Simulation summary

Mg4NiZn (space group I4/mcm) | r2SCAN | Ni 3d PDOS at E_F (states/eV/Ni atom) 0.40 | Zn 3d PDOS at E_F (states/eV/Zn atom) 0.006
Y2FeSn4 (space group Amm2) | r2SCAN | Y 4d PDOS at E_F (states/eV/Y atom) 0.48 | Fe 3d PDOS at E_F (states/eV/Fe atom) 0.95 | Sn 5s PDOS at E_F (states/eV/Sn atom) 0.036 | Sn 5p PDOS at E_F (states/eV/Sn atom) 0.21
Ni3Ga4 (space group Ia-3d) | r2SCAN | Ni 3d PDOS at E_F (states/eV/Ni atom) 0.51 | Ga 4s PDOS at E_F (states/eV/Ga atom) 0.041 | Ga 4p PDOS at E_F (states/eV/Ga atom) 0.24
RhIrAl2 (space group Fm-3m) | r2SCAN | Rh 4d PDOS at E_F (states/eV/Rh atom) 0.49 | Ir 5d PDOS at E_F (states/eV/Ir atom) 0.36 | Al 3p PDOS at E_F (states/eV/Al atom) 0.11
YNiZnGe2 (space group I-4m2) | r2SCAN | Y 4d PDOS at E_F (states/eV/Y atom) 0.35 | Ni 3d PDOS at E_F (states/eV/Ni atom) 0.31 | Zn 3d PDOS at E_F (states/eV/Zn atom) 0.009 | Ge 4s PDOS at E_F (states/eV/Ge atom) 0.014 | Ge 4p PDOS at E_F (states/eV/Ge atom) 0.16
CuAgAuZn3 (space group P21/m) | r2SCAN | Cu 3d PDOS at E_F (states/eV/Cu atom) 0.068 | Ag 4d PDOS at E_F (states/eV/Ag atom) 0.039 | Au 5d PDOS at E_F (states/eV/Au atom) 0.064 | Zn 3d PDOS at E_F (states/eV/Zn atom) 0.006
La2YSnN (space group P4/mmm) | r²SCAN+rVV10 | La 5d PDOS at E_F (states/eV/La atom) 0.84 | La 4f PDOS at E_F (states/eV/La atom) 0.13 | Y 4d PDOS at E_F (states/eV/Y atom) 0.89 | Sn 5s PDOS at E_F (states/eV/Sn atom) 0.022 | Sn 5p PDOS at E_F (states/eV/Sn atom) 0.24 | N 2p PDOS at E_F (states/eV/N atom) 0.087
ZrFe4Ir (space group F-43m) | r2SCAN | Zr 4d PDOS at E_F (states/eV/Zr atom) 0.85 | Fe 3d PDOS at E_F (states/eV/Fe atom) 0.62 | Ir 5d PDOS at E_F (states/eV/Ir atom) 0.72
CaPtCd (space group Pnma) | r2SCAN | Ca 3d PDOS at E_F (states/eV/Ca atom) 0.26 | Pt 5d PDOS at E_F (states/eV/Pt atom) 0.13 | Cd 4d PDOS at E_F (states/eV/Cd atom) 0.007
Cu2Au3Al2 (space group C2/m) | r2SCAN | Cu 3d PDOS at E_F (states/eV/Cu atom) 0.095 | Au 5d PDOS at E_F (states/eV/Au atom) 0.076 | Al 3p PDOS at E_F (states/eV/Al atom) 0.34
Sr6Os2ON6 (space group R-3) | r2SCAN | Sr 4d PDOS at E_F (states/eV/Sr atom) 0.12 | Os 5d PDOS at E_F (states/eV/Os atom) 0.95 | O 2p PDOS at E_F (states/eV/O atom) 0.014 | N 2p PDOS at E_F (states/eV/N atom) 0.29
HfCuIn2 (space group P4/mmm) | r2SCAN | Hf 5d PDOS at E_F (states/eV/Hf atom) 0.75 | Cu 3d PDOS at E_F (states/eV/Cu atom) 0.099 | In 5s PDOS at E_F (states/eV/In atom) 0.013 | In 5p PDOS at E_F (states/eV/In atom) 0.14
Zr2Co3CuAl2 (space group P3m1) | r2SCAN | Zr 4d PDOS at E_F (states/eV/Zr atom) 0.62 | Co 3d PDOS at E_F (states/eV/Co atom) 0.49 | Cu 3d PDOS at E_F (states/eV/Cu atom) 0.094 | Al 3p PDOS at E_F (states/eV/Al atom) 0.44
Y2Cu3Ga (space group Fmmm) | r2SCAN | Y 4d PDOS at E_F (states/eV/Y atom) 0.88 | Cu 3d PDOS at E_F (states/eV/Cu atom) 0.12 | Ga 4s PDOS at E_F (states/eV/Ga atom) 0.027 | Ga 4p PDOS at E_F (states/eV/Ga atom) 0.86
CaNi2As2 (space group I4/mmm) | r2SCAN | Ca 3d PDOS at E_F (states/eV/Ca atom) 0.25 | Ni 3d PDOS at E_F (states/eV/Ni atom) 0.62 | As 4s PDOS at E_F (states/eV/As atom) 0.033 | As 4p PDOS at E_F (states/eV/As atom) 0.30
HfPt6Al (space group P4/mmm) | r2SCAN | Hf 5d PDOS at E_F (states/eV/Hf atom) 0.16 | Pt 5d PDOS at E_F (states/eV/Pt atom) 0.53 | Al 3p PDOS at E_F (states/eV/Al atom) 0.13